## wurtzite-stannite Cu₂CdSiSe₄, boron atom occupying a silicon lattice site (B_Si), 1 in every 4 substituted
HSE06 results
remark: doubtful: it includes the strain energy of another functional's geometry
substitution energy E_sub: 1.84 eV